DFT results

A nearest-neighbor C_O–Mg_Hf pair in baddeleyite-type HfO2 (charge 0, spin 1, on the O site with 3 Hf at a mean 2.08 Å, about C1 symmetry, nucleus: O with 1 C at 1.33 Å, 1 Mg at 2.15 Å and 2 Hf at 2.18 to 2.73 Å, 1.33 Å from the atom with the most spin) was studied in r2SCAN on HSE06 geometries (remark: the ground state is unsure), where its ¹⁷O CQ equals -6.04 MHz and its local spin population from Voronoi analysis equals 0.279 electrons.

Within r2SCAN on HSE06 geometries, a nearest-neighbor F_O–Ti_Zr pair in monoclinic O2Zr (charge -1, spin 1, on the O site with 3 Zr at a mean 2.09 Å, about C1 symmetry, nucleus: O with 3 Zr at 2.12 to 2.18 Å and 1 Ti at 2.27 Å, 2.27 Å from the atom with the most spin) (remark: the sign means little, as η is near 1) is found to have a ¹⁷O CQ of 0.39 MHz.

A nearest-neighbor Ga_Al–Mg_Al pair in theta-Al2O3 (charge +1, spin 1, on the Al site with 4 O at a mean 1.77 Å and the Al site with 6 O at a mean 1.93 Å, about C1 symmetry, nucleus: O with 2 Al at 1.83 to 1.97 Å and 1 Mg at 2.10 Å, 3.18 Å from the atom with the most spin) was studied in r2SCAN on HSE06 geometries, where its ¹⁷O CQ equals -9.83 MHz and its local spin population from Voronoi analysis equals 0.613 electrons.